Calculated properties

Task: estimate the r2SCAN+rVV10 result for orthorhombic Cr3C (010)/hexagonal MoTe2 (0001).
Answer: shortest interatomic distance across the interface 2.54 Å and interface dipole (ID) 0.08 eV

Q: What does HSE06 give for B in place of Si at the interface of NiSi(212) on Si(001) (1.69×10¹⁴ per cm²) (remark: an idealized interface; the same calculation in r2SCAN failed its lab check)?
A: The n-SBH shift relative to the undoped interface is 0.20 eV.

Task: estimate the r2SCAN+rVV10 with HSE06 band edges result for C2/m AlNbO4(001) on P63/mmc LaSeF(10-10).
Answer: valence-band edge of AlNbO4 above that of LaSeF -3.04 eV and conduction-band edge of AlNbO4 above that of LaSeF -0.37 eV

Task: estimate the r2SCAN+rVV10 result for tetragonal TiAl (101)/trigonal BaMg2Bi2 (0001) (remark: this method failed a lab check: work of separation).
Answer: ideal work of separation 1.37 J/m²

Task: estimate the r2SCAN+rVV10 result for orthorhombic ZrSi (001)/orthorhombic FeSi2 (010).
Answer: shortest interatomic distance across the interface 2.25 Å and interface dipole (ID) -1.19 eV

Task: estimate the r2SCAN+rVV10 result for cubic Ti3InN (100)/tetragonal InGaSb2 (001) [zincblende (100)] (remark: this method failed a lab check: work of separation).
Answer: ideal work of separation 2.16 J/m²

Q: What does r2SCAN+rVV10 give for cubic HfC (100)/tetragonal Rb2HgO2 (001)?
A: The shortest interatomic distance across the interface is 3.47 Å and the interface dipole (ID) is 1.33 eV.

Task: estimate the r2SCAN+rVV10 with HSE06 band edges result for cubic RuS2 (100) with a cubic CdS (100) overlayer.
Answer: valence-band edge of CdS above that of RuS2 -0.88 eV and conduction-band edge of CdS above that of RuS2 -0.52 eV

Task: estimate the r²SCAN result for a film of Pt3Sn on InAlP2 (001).
Answer: specific interfacial energy 0.12 J/m²

Q: What does r2SCAN with HSE06 band edges give for largely disordered Mo3Y on amorphous Al2O3 with 4.5 O/nm² between them (remark: a learned potential made the glass; doubtful)?
A: The φBp is 4.742 eV.

Q: What does r2SCAN with HSE06 band edges give for the largely disordered AlLu/a-Al2O3 interface, with 4.5 O/nm² at the interface (remark: a learned potential made the glass; doubtful)?
A: The φBp is 5.163 eV.

Q: What does r²SCAN give for a film of Sb on ZnSe (001)?
A: The specific interfacial energy is 0.69 J/m².

Task: estimate the r2SCAN+rVV10 result for Ta (110) on top of Sr-terminated SrHfO3 (010) (remark: this method failed a lab check: a work of adhesion's change between two substrates).
Answer: ideal work of separation 1.38 J/m², adhesion energy Wad (capped at twice the metal's surface energy) 1.38 J/m² and contact angle 121 deg

Q: What does r2SCAN+rVV10 give for rhombohedral Bi2GeTe4 (0001)/orthorhombic PbCl2 (001)?
A: The ideal work of separation is 0.30 J/m², the shortest interatomic distance across the interface is 3.58 Å and the interface dipole (ID) is -0.02 eV.

Q: What does r²SCAN give for Y substituting for Ti at the TiSi(101)/Si(001) interface (0.84×10¹⁴ per cm²) (remark: another sort of site lies lower; an idealized interface; this method failed its lab check)?
A: The ΔE_seg (TiSi bulk → interface) is -0.35 eV and the n-SBH shift relative to the undoped interface is -0.03 eV.

Q: What does r2SCAN with HSE06 band edges give for Hf3Si2 on Si(001), with segregated As (remark: this method failed its lab check)?
A: The φBn is 0.24 eV and the φBp is 0.88 eV.

Q: What does r2SCAN with HSE06 band edges give for a film of Ti on Ga2AsP (110) (remark: this method failed a lab check: a barrier's change between two contacts on one III–V crystal; this method failed a lab check: a barrier's change between two nitrides or other such compounds on Si or Ge)?
A: The φBn is 0.89 eV and the φBp is 0.92 eV.

Q: What does r2SCAN+rVV10 give for tetragonal TiAlN2 (001) [rock salt (100)]/rhombohedral GeSb2Te4 (0001) (remark: this method failed a lab check: work of separation)?
A: The ideal work of separation is 0.94 J/m².

Task: estimate the HSE06 + SOC result for the junction between In0.9375Al0.0625As and In0.25Al0.75Sb on GaSb(001).
Answer: conduction-band edge of In0.25Al0.75Sb above that of In0.9375Al0.0625As 1.308 eV, valence-band edge of In0.9375Al0.0625As above that of In0.25Al0.75Sb -0.405 eV, calculated energy gap of In0.9375Al0.0625As 0.359 eV and calculated energy gap of In0.25Al0.75Sb 1.262 eV

Task: estimate the HSE06 + SOC result for Hg0.3125Cd0.125Mg0.5625S0.4375Se0.5625/GaAs0.375Sb0.625 on InP(110) (remark: this method failed a lab check: barrier for electrons).
Answer: conduction-band edge of GaAs0.375Sb0.625 above that of Hg0.3125Cd0.125Mg0.5625S0.4375Se0.5625 0.397 eV

Task: estimate the r²SCAN result for the crystalline Al3Mo/a-HfO2 interface, with 4.5 O/nm² at the interface (remark: a learned potential made the glass).
Answer: vacuum WF of the gate electrode with the dielectric removed 4.346 eV and unrelaxed W_sep 2.625 J/m²

Q: What does r²SCAN give for a film of Ba on 4H-SiC (0001)?
A: The specific interfacial energy is 1.48 J/m².

Task: estimate the r2SCAN+rVV10 with HSE06 band edges result for orthorhombic Cu2HgSiSe4 (010) with a hexagonal BaAgP (0001) overlayer.
Answer: valence-band edge of BaAgP above that of Cu2HgSiSe4 1.15 eV and conduction-band edge of BaAgP above that of Cu2HgSiSe4 0.84 eV

Task: estimate the HSE06 result for B substituting for Si at the interface between GaP and the Si(001) substrate (1.69×10¹⁴ per cm²).
Answer: energy of the substitutional solute deep inside the Si region, relative to the primary interface site 0.26 eV and relative energy (Si site in the 2nd Si atomic layer vs. main interface site) 0.00 eV